Magnéli phase V5O9 was studied in PBE0 (remark: the magnetic order is undecided), where its net magnetization equals 0.50 Bohr magnetons per atom.
Cu1 Fe1 O5 P1 in Pnma, #62 was studied in DFT-r2SCAN, where its net magnetization equals 0.00 Bohr magnetons per atom.
Within r2SCAN+rVV10, Rb2 S4 Te1 in C2, #5 is found to have a net magnetization of 0.00 Bohr magnetons per atom.
Within DFT-r2SCAN, 2H-CuScO2 in P63/mmc is found to have a net magnetization of 0.00 Bohr magnetons per atom.
Within r2SCAN+rVV10, Cd1 Cu2 Se2 Sn1 Te2 in C2, #5 is found to have a net magnetization of 0.00 Bohr magnetons per atom.
Within r2SCAN+rVV10, β-Bi2O3 is found to have a net magnetization of 0.00 Bohr magnetons per atom.
Within DFT-r2SCAN, ScMn2B in Cmcm is found to have a net magnetization of 0.00 Bohr magnetons per atom.
RbKS in Pnma was studied in r2SCAN+rVV10, where its net magnetization equals 0.00 Bohr magnetons per atom.
Within DFT-r2SCAN, Mn1 Sn2 Y1 in Pbam, #55 is found to have a net magnetization of 0.94 Bohr magnetons per atom.
Within DFT-r2SCAN, Al1 Ir3 Re2 in Cmmm, #65 is found to have a net magnetization of 0.00 Bohr magnetons per atom.
Within DFT-r2SCAN, Ga6 Mn5 in C2/m, #12 is found to have a net magnetization of 0.00 Bohr magnetons per atom.
Bi1 O3 Y1 in R3c, #161 was studied in DFT-HSE06, where its net magnetization equals 0.00 Bohr magnetons per atom.
Within DFT-r2SCAN, NaCaBr3 in R-3 is found to have a net magnetization of 0.00 Bohr magnetons per atom.
Within DFT-r2SCAN, Ga2 Ru1 in Fddd, #70 is found to have a net magnetization of 0.00 Bohr magnetons per atom.
Within DFT-r2SCAN, F2 Zn1 in Pbcn, #60 is found to have a net magnetization of 0.00 Bohr magnetons per atom.
Cr1 Cs2 Se3 in Cmcm, #63 was studied in DFT-r2SCAN, where its net magnetization equals 0.33 Bohr magnetons per atom.
Within DFT-r2SCAN, Zr3P in Cmcm is found to have a net magnetization of 0.00 Bohr magnetons per atom.
Cu1 In3 P2 Te2 in P-4m2, #115 was studied in r2SCAN+rVV10, where its net magnetization equals 0.00 Bohr magnetons per atom.
Within DFT-r2SCAN, quadruple perovskite AgCu3V4O12 is found to have a net magnetization of 0.00 Bohr magnetons per atom.
Within DFT-r2SCAN, Ga1 O3 Si1 in P-31m, #162 is found to have a net magnetization of 0.00 Bohr magnetons per atom.
Within DFT-r2SCAN, Hf2TlC in P63/mmc is found to have a net magnetization of 0.00 Bohr magnetons per atom.
Within DFT-r2SCAN, Y3Cu2Ga in P-3m1 is found to have a net magnetization of 0.00 Bohr magnetons per atom.
Ga1 O6 Sm3 in Cmc21, #36 was studied in DFT-r2SCAN (remark: 4f moments left out), where its net magnetization equals 0.00 Bohr magnetons per atom.
Sb2 Se6 Sn1 Tl2 in P-31m, #162 was studied in DFT-PBEsol, where its net magnetization equals 0.00 Bohr magnetons per atom.
Within DFT-r2SCAN, Sr10MnRu4O20 in I4/mmm (remark: the magnetic order is undecided) is found to have a net magnetization of 0.00 Bohr magnetons per atom.
Within r2SCAN+rVV10, Ge1 Rb1 S3 Tl2 in C2/m, #12 is found to have a net magnetization of 0.00 Bohr magnetons per atom.
tetragonal tungsten bronze Ba3Nb5O15 was studied in DFT-r2SCAN, where its net magnetization equals 0.00 Bohr magnetons per atom.
Ge1 Li1 Mn1 in F-43m, #216 was studied in DFT-r2SCAN, where its net magnetization equals 1.33 Bohr magnetons per atom.
Mn5B6 in Cmmm was studied in revTPSS (remark: the magnetic order is undecided), where its net magnetization equals 0.00 Bohr magnetons per atom.
Fe15 Pd1 in Pm-3m, #221 was studied in DFT-r2SCAN, where its net magnetization equals 2.54 Bohr magnetons per atom.
Within r2SCAN+rVV10, wadeite (K2ZrSi3O9) is found to have a net magnetization of 0.00 Bohr magnetons per atom.
Ru1 Zn4 Zr1 in Cmcm, #63 was studied in DFT-r2SCAN, where its net magnetization equals 0.00 Bohr magnetons per atom.